Computed values

With HSE06, we obtain for a substitutional oxygen impurity at the phosphorus site paired with a substitutional zinc impurity at the gallium site in GaP (gallium monophosphide) (total spin moment of 0 μB in the 0 charge state and 1 μB in the -1 charge state) (remark: one charge is never the lowest (negative U); such energies were too low in their lab check) a vertical emission energy for radiative capture of an electron by the defect in charge state 0 of 0.12 eV, a vertical electron photoionization energy of the defect in charge state -1 of 0.96 eV, a vertical transition energy for radiative hole capture, initial charge state -1 of 1.30 eV and a vertical absorption energy for exciting a valence band electron to the defect at charge 0 of 2.14 eV. Calculations on aqueous [Co(HO2)(O2)(H2O)4] (octahedral, quintet, ligand bound by 2 O, protonated at O; ligand, in any protonation state: peroxide) with ωB97M-V/SMD//B3LYP-D4 with no outer waters (remark: a ligand is largely a radical, so the oxidation state is only formal) yield a lowest Wiberg bond order from Co to the ligand's O of 0.20, a highest Wiberg bond order from Co to the ligand's O of 0.33, a smallest Wiberg bond order among the Co–OH2 bonds of 0.13 and a greatest Co–O_w Wiberg index among the water ligands of 0.15. Calculations on the gas-phase dissociation InH3(CO)⁺ (in loosely held pieces) → InH3 + CO⁺ with ωB97M-V//ωB97X-D3(BJ) (remark: not checked against measurements) yield an E_diss at 0 K of 5.08 eV. With r2SCAN on r2SCAN+rVV10 geometries, we obtain for one HCl molecule in methyl-terminated OSG (SiCOH) with Me/Si ≈ 0.67 (Si27C18O45H54 cell) (remark: not checked against measurements; the glass is a bond-switching model) an E(host + gas) − E(host) − E(free gas) at the most stable site (median of 5 cells) of -0.24 eV. Calculations on a shorted FeCAP made of (001)-oriented Pca21 ZrO2 and V(110) electrodes (8 cation layers thick, bcc V strained to match the film, single domain with abrupt interfaces, polarization relative to cubic fluorite) with r2SCAN+rVV10 (remark: not checked against measurements; a band edge is near the Fermi level in r2SCAN+rVV10, so carriers may spill into the film) yield a zero-field out-of-plane polarisation of the structure at the film centre, referenced to the cubic fluorite phase of 47.0 μC/cm2 and an electric displacement D at the film center of 45.2 μC/cm2. With r2SCAN, we obtain for layered hexagonal AlN doped with 41.7 cat% Er, held flat (cell and ions relaxed to zero stress, single Al28Er20N48 SQS cell) (remark: not checked against measurements) an energy referenced to the wurtzite polymorph of 161.9 meV per formula unit. With r2SCAN+rVV10, we obtain for a shorted thin-film capacitor of wurtzite-structured GaN(0001) with Si-terminated NiSi2(111) as top and bottom electrodes (t = 8 cation planes, NiSi2 (C1, fluorite) strained to film, abrupt, single-domain) (remark: this method missed its lab check; carriers spilled into the film in r2SCAN+rVV10, so barriers and fields reflect a pinned band edge, not the interface; includes any change in the interface's bonding) a Δφ_Bn on switching P from pointing toward the electrode to pointing away from it of -1.15 eV, an n-type SBH difference between polarization states (away from minus toward the electrode, scaled to large film thickness) of -1.11 eV and an effective charge-screening length l_eff of -0.037 Å. Calculations on the gas-phase dissociation CF3COMe → CH3C(O)CF2 + F (parent molecule: 1,1,1-trifluoroacetone) with PBE0-D3(BJ)//ωB97X-D3(BJ) (remark: not checked against measurements) yield a BDE at 0 K of 4.72 eV. With r2SCAN, we obtain for an In atom (bonded to 6 O; 3.62 Å from the defect) at interstitial H (charge -1; as a hydroxyl; nearest metals In at 2.6 Å, Ga at 2.7 Å, In at 2.7 Å, In at 3.1 Å and Zn at 3.2 Å) in amorphous indium gallium zinc oxide with an atomic ratio of In:Ga:Zn = 10:1:1 (remark: such values missed their lab check, which had only other elements; a learned potential made the glass; metals trap two of the electrons, and in HSE06 such forms are almost never as stable as charge +1; includes a lasting rearrangement of the glass) a ¹¹⁵In quadrupole coupling C_Q (eQV_zz/h) of -100 MHz and a quadrupolar asymmetry parameter η_Q of 0.20. Calculations on MoOCl4 adsorbed on α-cristobalite SiO2(101) surface with a single-silanol density of 4.9 nm⁻² (in-plane cell area 1.63 nm²) with r2SCAN+rVV10 yield an adsorption-induced dipole moment per cell, positive if its positive end points away from the surface of -0.24 e Å, a ΔZPE for adsorption of 0.03 eV and a ΔS_ads (harmonic, 250 °C, 1 bar) of -180 J/(mol K). With r2SCAN, we obtain for migration of the hydrogen interstitial in Ag (metallic silver) (path: the lowest for long-range travel) (remark: a rival form or path lies close; the same calculation in PBEsol missed its lab check) a volume of migration, defined as +∂E_m/∂p of 2.0 Å³, a dE_m/dε for in-plane biaxial strain, (111) plane (ε > 0 in tension, min. over orientations) of -30 meV/%, a maximum ∂E_m/∂ε_biax over orientations, (111) plane, tensile strain positive of -9 meV/% and a dE_m/dε (uniaxial stress ∥ [100], tensile ε > 0) of -2 meV/%. Calculations on InP (F-43m) with Se on 3.7% of the P sites (7.3×10²⁰ cm⁻³) (periodic array of neutral dopants, at the undoped r2SCAN+rVV10 lattice, no spin-orbit coupling) with HSE06 on r2SCAN geometries (remark: this method missed its lab check) yield a theoretical bandgap shift upon doping, measured between the host-like band edges of -0.072 eV. Calculations on a single Sb adatom on freestanding graphene with a six-atom vacancy where one complete ring is removed with RPBE on r2SCAN+rVV10 geometries (remark: the same calculation in r2SCAN+rVV10 missed its lab check) yield a depth of the deepest binding site below the free-atom energy (positive if bound) of 5.34 eV and a ΔE_min (ref. adatom on pristine sheet) of -5.43 eV. With r2SCAN+rVV10, we obtain for the etch step (*N)2(*NCl)GaCl → the surface without it + GaCl(g) (GaCl leaving; once the site has reacted with 1 Cl2) on bare (10-10) surface of GaN (A_cell = 0.99 nm²) (remark: it's only for a move to another site; the saddle may be that of another motion; charges from the smooth valence density) a net Bader charge on the Ga atom involved in the reaction at the transition state of 1.56 e. Calculations on polar orthorhombic (Pca21) HfO2 with Al on 6.25% of the cation sites and compensating vacancies on 1.56% of the O sites ((111) thin film under 0% epitaxial strain, equal biaxial, one Hf30Al2O63 SQS supercell, single-domain, Cartesian 1 along the longest lattice vector of the polar cell, 3 along +P with fluorite as the zero of polarization) with LDA (remark: not checked against measurements) yield an elastic tensor component C11 of 374 GPa, an elastic tensor component C22 of 407 GPa, an elastic tensor component C33 of 412 GPa, an elastic tensor component C23 of 142 GPa, an elastic tensor component C13 of 124 GPa and an elastic tensor component C12 of 153 GPa. Calculations on CF2C(O)CHC(CF2)O adsorbed on the Cu(111) surface with optB88-vdW//rev-vdW-DF2 (remark: the same calculation in rev-vdW-DF2 missed its lab check) yield a formation energy w.r.t. H2O(g) + CH4(g) + HF(g) + H2(g) of 9.82 eV.